Calculated properties

* AlN, N vacancy adjacent to Ge on the Al site, charge -3, spin 1/2, about Cs symmetry, nucleus: Al with 3 N at 1.90 to 1.93 Å and 1 Ge at 2.34 Å, 2.34 Å from the atom with the most spin, mean of 2 alike: HSE (remark: the isotropic part lacks core polarization) aluminum-27 A-tensor principal value closest to zero 91.1 MHz, aluminum-27 A-tensor principal value ranked second by magnitude 93.3 MHz, largest-magnitude principal value of the ²⁷Al hyperfine tensor 121 MHz
* hydroxylated bixbyite In2O3(111) surface with a bridging OH density of 3.4 nm⁻², reaction OH* + MeSO3H → O3SMe* + H2O (surface group's replacement), A = 1.78 nm² per surface cell: ωB97M-V//r2SCAN+rVV10 (remark: not checked against measurements; a barrierless path may exist; a higher saddle may lie on the way; a lower path may exist; the product isn't quite the equation's; the saddle covers only a later part of the step; the saddle covers only part of the step) reverse barrier from the adsorbed products 0.36 eV
* O on N's site with added H near the interface of Al2O3 on GaN(0001), 4.1 Å into the GaN from interface 1, the Ga face, (0001), of GaN against Al2O3: TASK (remark: one site in one model; one charge is only metastable; the passivant doesn't stay bonded at the defect; its depth differs with its charge; the same calculation in HSE06 missed its lab check) +2/+1 trap level above the GaN valence band edge 3.62 eV
* F-terminated Si(110) (one F per surface Si atom), etch step (*Si)(*SiF)SiF2 + F2(g) → (*SiF)SiF3 + *SiF (F2 breaking the Si-Si back bond; once the site has reacted with 1 F2), simulation cell of 1.25 nm²: r2SCAN+rVV10 (remark: not checked against measurements) E(product) − E(separated reactants) -8.51 eV
* quartz (O2Si) [P3221], Si vacancy adjacent to the O vacancy, lowest-energy configuration for each charge state: HSEsol (remark: depends on the cell's size; not checked against measurements) V_rel (q = -1, E_F = VBM) -20.3 Å^3, trace of the relaxation volume tensor for q = -1, E_F at the CBM -37.0 Å^3
* hydroxylated monoclinic HfO2(-111), with 2.3 terminal OH and 2.3 bridging OH per nm², after adding 3.1 HF per nm², one impact of a neutral 25 eV Ar atom, incident along the normal, on a line that passes 0.31 Å from Hf 2.1 Å below the top and 1.68 Å from O 1.6 Å below the top, slab at 0 K, depths below the host's highest atom, negative above it: r2SCAN molecular dynamics (remark: one trajectory, not a mean) nearest-neighbor distance of the projectile at t = 1.2 fs 3.79 Å, nearest-neighbor distance of the projectile at t = 7.1 fs 3.50 Å, nearest-neighbor distance of the projectile at t = 13 fs 3.08 Å, nearest-neighbor distance of the projectile at t = 18.9 fs 2.44 Å, nearest-neighbor distance of the projectile at t = 26.1 fs 1.74 Å, nearest-neighbor distance of the projectile at t = 30.1 fs 1.58 Å
* In-Ga-Zn oxide (amorphous, 4:1:1 metal atomic ratio), O atom (bonded to 1 In, 1 Ga and 1 Zn; 3.29 Å from the defect) at an O vacancy holding two H (charge +2; as one H on metal and a hydroxyl; the missing O was bonded to 3 In and 1 Zn; nearest metals In at 2.1 Å, In at 2.3 Å, Zn at 2.3 Å, In at 2.6 Å and Ga at 3.3 Å): r²SCAN (remark: such values missed their lab check; a learned potential made the glass) nuclear quadrupole coupling constant C_Q of ¹⁷O 5.89 MHz, quadrupolar asymmetry parameter η_Q 0.34
* monoclinic Ga2O3, Mg on the Ga site adjacent to Ge on the Ga site, lowest-energy configuration for each charge state: HSE (remark: the supercell may bias an open shell's anisotropy; not checked against measurements) Fermi level above E_V at which the stable charge state changes between +1 and 0, for a hydrostatic volume change of -1.5% 0.459 eV, Fermi level above E_V at which the stable charge state changes between +1 and 0, for a hydrostatic volume change of +1.5% 0.517 eV, ε(+1/0) − E_VBM at -2% biaxial (001) strain 0.326 eV, ε(+1/0) − E_VBM at +2% biaxial (001) strain 0.575 eV, (+1/0) charge transition level above the VBM at -1% strain under uniaxial stress along [100] 0.445 eV, (+1/0) charge transition level above the VBM at +1% strain under uniaxial stress along [100] 0.532 eV